Computed values

With HSE06 on r2SCAN+rVV10 geometries, we obtain for a 6-layer stack of BN in Ab Ca Ab Ca Ab Bc stacking (bottom-up stacking notation, uppercase anions) (remark: not checked against measurements) a ⟨φ⟩_2 − ⟨φ⟩_1 (layer averages of the electrostatic potential at the atoms, numbered from the lowest layer) of -86.8 mV, a ⟨φ⟩_3 − ⟨φ⟩_2 (layer averages of the electrostatic potential at the atoms, numbered from the lowest layer) of 111.9 mV, a ⟨φ⟩_4 − ⟨φ⟩_3 (layer averages of the electrostatic potential at the atoms, numbered from the lowest layer) of -111.1 mV, a ⟨φ⟩_5 − ⟨φ⟩_4 (layer averages of the electrostatic potential at the atoms, numbered from the lowest layer) of 112.8 mV and a ⟨φ⟩_6 − ⟨φ⟩_5 (layer averages of the electrostatic potential at the atoms, numbered from the lowest layer) of 91.1 mV. Calculations on a 5-layer stack of InSe in AbbA BccB AbbA CaaC AbbA stacking (bottom-up stacking notation, uppercase anions) with r2SCAN+rVV10 (remark: not checked against measurements) yield a ⟨φ⟩_2 − ⟨φ⟩_1 (layer averages of the electrostatic potential at the atoms, numbered from the lowest layer) of 12.1 mV, an interlayer electron transfer from layer 1 up to layer 2 of 0.22 ×10¹² cm⁻², a ⟨φ⟩_3 − ⟨φ⟩_2 (layer averages of the electrostatic potential at the atoms, numbered from the lowest layer) of 2.8 mV, an interlayer electron transfer from layer 2 up to layer 3 of -0.34 ×10¹² cm⁻², a ⟨φ⟩_4 − ⟨φ⟩_3 (layer averages of the electrostatic potential at the atoms, numbered from the lowest layer) of 0.7 mV and an interlayer electron transfer from layer 3 up to layer 4 of -0.31 ×10¹² cm⁻². With LDA, we obtain for a 4-layer stack of WSi2N4 in AbBcBbA CaAbAaC AbBcBbA BcCaCcB stacking (bottom-up stacking notation, uppercase anions) (remark: not checked against measurements) a ⟨φ⟩_2 − ⟨φ⟩_1 (layer averages of the electrostatic potential at the atoms, numbered from the lowest layer) of -132.5 mV, a ⟨φ⟩_3 − ⟨φ⟩_2 (layer averages of the electrostatic potential at the atoms, numbered from the lowest layer) of 137.1 mV and a ⟨φ⟩_4 − ⟨φ⟩_3 (layer averages of the electrostatic potential at the atoms, numbered from the lowest layer) of 135.9 mV. Calculations on a 6-layer stack of MoS2 in AbA BcB CaC AbA CaC AbA stacking (sites lettered from the bottom, anions in capitals) with rev-vdW-DF2 (remark: not checked against measurements) yield a ⟨φ⟩_2 − ⟨φ⟩_1 (layer averages of the electrostatic potential at the atoms, numbered from the lowest layer) of -53.1 mV, a ⟨φ⟩_3 − ⟨φ⟩_2 (layer averages of the electrostatic potential at the atoms, numbered from the lowest layer) of -63.2 mV, a ⟨φ⟩_4 − ⟨φ⟩_3 (layer averages of the electrostatic potential at the atoms, numbered from the lowest layer) of -61.7 mV, a ⟨φ⟩_5 − ⟨φ⟩_4 (layer averages of the electrostatic potential at the atoms, numbered from the lowest layer) of 60.3 mV and a ⟨φ⟩_6 − ⟨φ⟩_5 (layer averages of the electrostatic potential at the atoms, numbered from the lowest layer) of -70.3 mV. With HSE06 on r2SCAN+rVV10 geometries, we obtain for WS2 6-layer stack, stacking order AbA CaC AbA CaC AbA BcB (bottom to top) (bottom-up stacking notation, uppercase anions) (remark: not checked against measurements) a ⟨φ⟩_2 − ⟨φ⟩_1 (layer averages of the electrostatic potential at the atoms, numbered from the lowest layer) of 53.9 mV, a ⟨φ⟩_3 − ⟨φ⟩_2 (layer averages of the electrostatic potential at the atoms, numbered from the lowest layer) of -48.3 mV, a ⟨φ⟩_4 − ⟨φ⟩_3 (layer averages of the electrostatic potential at the atoms, numbered from the lowest layer) of 48.8 mV, a ⟨φ⟩_5 − ⟨φ⟩_4 (layer averages of the electrostatic potential at the atoms, numbered from the lowest layer) of -49.3 mV and a ⟨φ⟩_6 − ⟨φ⟩_5 (layer averages of the electrostatic potential at the atoms, numbered from the lowest layer) of -54.3 mV. With rev-vdW-DF2, we obtain for a 6-layer stack of WSe2 in AbA BcB CaC BcB AbA BcB stacking (sites lettered from the bottom, anions in capitals) (remark: not checked against measurements) a ⟨φ⟩_2 − ⟨φ⟩_1 (layer averages of the electrostatic potential at the atoms, numbered from the lowest layer) of -42.8 mV, a ⟨φ⟩_3 − ⟨φ⟩_2 (layer averages of the electrostatic potential at the atoms, numbered from the lowest layer) of -51.6 mV, a ⟨φ⟩_4 − ⟨φ⟩_3 (layer averages of the electrostatic potential at the atoms, numbered from the lowest layer) of 51.6 mV, a ⟨φ⟩_5 − ⟨φ⟩_4 (layer averages of the electrostatic potential at the atoms, numbered from the lowest layer) of 52.2 mV and a ⟨φ⟩_6 − ⟨φ⟩_5 (layer averages of the electrostatic potential at the atoms, numbered from the lowest layer) of -61.0 mV. With rev-vdW-DF2, we obtain for AbbA–CaaC–AbbA–BccB-stacked 4L GaS (bottom-up stacking notation, uppercase anions) (remark: not checked against measurements) a ⟨φ⟩_2 − ⟨φ⟩_1 (layer averages of the electrostatic potential at the atoms, numbered from the lowest layer) of 22.8 mV, a ⟨φ⟩_3 − ⟨φ⟩_2 (layer averages of the electrostatic potential at the atoms, numbered from the lowest layer) of -16.1 mV and a ⟨φ⟩_4 − ⟨φ⟩_3 (layer averages of the electrostatic potential at the atoms, numbered from the lowest layer) of -22.7 mV.